Calculated properties

- beta-W: r2SCAN meta-GGA bulk elastic modulus 316 GPa [experiment: W (Im-3m): bulk modulus = 307 GPa]
- CuMg2GaSe4 [I-42m]: r2SCAN meta-GGA formation energy from the elements -1.0 eV/atom
- GaAlSnTe (gallium aluminum tin telluride) [Cc, No. 9]: r2SCAN+rVV10 cell volume per atom 30 Å³/atom
- ZnAl<sub>2</sub>GeN<sub>4</sub> [I-42m, No. 121]: Boltzmann equation in the hybrid HSE06 coherence (tunnelling) conductivity normalised to total κ<sub>L</sub> at room temperature (HSE06 + BTE) 0.20 %, max-to-min anisotropy ratio of the phonon thermal conductivity at room temperature from HSE06 BTE calculations 1.11, HSE06 Boltzmann-transport lattice thermal conductivity κ<sub>l</sub> along the poorest-conducting direction at room temperature 75.46 W/(m K), average phonon broadening relative to mode frequency at room temperature from the BTE with the HSE06 hybrid functional 0.43 %, κ<sub>l</sub>,avg (HSE06, T = 300 K) 80.8 W/(m K)
- Ba<sub>3</sub>Rh intermetallic [P-31m, No. 162]: isotropic Eliashberg theory in r2SCAN r2SCAN superconducting transition temperature from isotropic Eliashberg theory including any spin-orbit correction 0.0 K
- Nb<sub>5</sub>Ge<sub>4</sub> (niobium germanide) [Pnma, No. 62]: DFT (PBEsol) bulk elastic modulus 183 GPa
- Sr<sub>2</sub>AgAl<sub>3</sub> intermetallic [Cm, No. 8]: r2SCAN meta-GGA electrical resistivity due to phonon scattering at room temperature in the direction of highest conductivity (r²SCAN plus any spin-orbit coupling correction) 33.71 μΩ·cm
- LiCo<sub>8</sub>O<sub>16</sub> (lithium cobalt oxide) [P-1, No. 2]: r2SCAN+U+rVV10 bulk elastic modulus 78 GPa
- antiperovskite Tm<sub>3</sub>InN: r2SCAN meta-GGA (remark: 4f moments left out) magnetic moment 0.0 Bohr magnetons per atom
- Hf<sub>4</sub>ZrN<sub>4</sub> (hafnium zirconium nitride) [I4/m, No. 87]: r2SCAN meta-GGA majority-minus-minority spin polarisation of the current 0.00 %, lowest intraband plasma frequency over all polarization directions 4.08 eV, maximum plasma frequency over all directions 4.66 eV, resistivity × mean free path (ρλ) 13.3 10⁻¹⁶ Ω m², resistivity–mean free path product along the most favorable axis 12.4 10⁻¹⁶ Ω m², resistivity times electron mean free path along the axis where the product is largest 15.5 10⁻¹⁶ Ω m²
- AuGeTe [Pmn2<sub>1</sub>, No. 31]: DFT-LDA calculated density 9.13 g cm⁻³, energy above the convex hull of competing phases 22 meV per atom, electronic density of states at the Fermi level N(E<sub>F</sub>) 0.34 per eV per atom
- TiMoAl<sub>6</sub> intermetallic [P4/mmm, No. 123], (111)-oriented surface: r2SCAN meta-GGA E<sub>vac</sub> − E<sub>F</sub> 4.3 eV
- CsSbO<sub>3</sub> [R-3, No. 148]: HSE06+D3 calculated energy band gap 4.6 eV
- SrAl(BO<sub>3</sub>)F<sub>2</sub> [P-62c, No. 190]: HSE06 hybrid DFT calculated E<sub>g</sub>^dir 8.30 eV
- CdAuO<sub>2</sub> (cadmium gold oxide) [P-1, No. 2]: HSEsol formation energy from the elements -0.6 eV/atom
- Na2ZrF6 [P21/c]: PBE0 (remark: without LO-TO splitting) highest Γ-point phonon frequency 580 cm⁻¹
- SrPtO<sub>3</sub> (strontium platinum oxide) [Cmcm, No. 63]: HSE06 hybrid DFT cell volume per atom 12 Å³/atom
- SrZn<sub>2</sub>O<sub>3</sub> (strontium zinc oxide) [Immm, No. 71]: PBE0 calculated energy band gap 3.7 eV
- MgSc<sub>2</sub>Te<sub>4</sub> (magnesium scandium telluride) [Fd-3m, No. 227]: Boltzmann equation in r2SCAN coherence fraction κ<sub>C</sub>/(κ<sub>P</sub> + κ<sub>C</sub>) at room temperature from r2SCAN BTE calculations 3.88 %, max-to-min anisotropy ratio of the phonon thermal conductivity at room temperature from r²SCAN BTE calculations 1.00, lattice thermal conductivity along the least conductive direction at room temperature (BTE, r2SCAN) 4.05 W/(m K), mean phonon Γ/ω at room temperature (r2SCAN BTE) 1.43 %, average κ<sub>L</sub> (r2SCAN, 300 K) 4.05 W/(m K)
- Sr<sub>3</sub>MgTa<sub>2</sub>O<sub>9</sub> (strontium magnesium tantalum oxide) [P-3m1, No. 164]: r2SCAN meta-GGA formation energy from the elements -3.3 eV/atom
- GeSe<sub>2</sub> [R-3m, No. 166]: r2SCAN+rVV10 Λ at κ<sub>cum</sub>/κ<sub>L</sub> = 0.5 (r2SCAN phonon BTE, 300 K) 18.8 nm, four-phonon contribution to the total scattering rate of heat-carrying phonons at room temperature (BTE, r2SCAN) 5.5 %, κ<sub>L</sub> enhancement of the isotopically pure crystal over natural abundance at room temperature in r2SCAN with van der Waals interactions 2.0 %
- ScIrSi (scandium iridium silicide) [Pnma, No. 62]: DFT (PBEsol) smallest principal value of the phonon-limited resistivity tensor at room temperature 57.19 μΩ·cm, ρ<sub>max</sub>/ρ<sub>min</sub> over crystal directions 1.88, ρ<sub>ph</sub>(77 K) from Ziman's resistivity formula 9.09 μΩ·cm, phonon-limited temperature coefficient of resistivity α (300 K) 0.383 % per K, Drude relaxation time at room temperature 17.2 fs, PBEsol plasma energy 2.03 eV
- quadruple perovskite SmCu3Fe4O12, gap: HSE06, wavelength: 365, period: 100, width: 30, height: 150: Meep, on r2SCAN+U with the gap of HSE06 365 nm extinction ratio as a wire-grid polarizer 8.7 dB, transmittance of the wire-grid polariser at a wavelength of 365 nm 73 %
- Ga2S3 [R-3m]: HSE06+D3 magnetic moment 0.0 Bohr magnetons per atom